HSE12s predicts that Bi substituting for Pd in PdSiS3 (C2/m) (1 in 6) (remark: doubtful: a hybrid seldom loses a moment, so this one has probably kept a false state from its start) has a calculated widest DOS gap near the Fermi level EF of 1.668 eV, a calculated electronic gap between occupied and empty levels of 0.000 eV, a total magnetization of the cell of 0.000 Bohr magnetons and a maximum site-projected spin moment of 0.000 Bohr magnetons. r²SCAN gives a neutral Pd-on-Zr antisite in Zr6PtPd (Pm-3) (32-atom cell) a D(E) averaged from about 0.4 eV below to about 0.4 eV above EF of 0.982 states/eV per atom.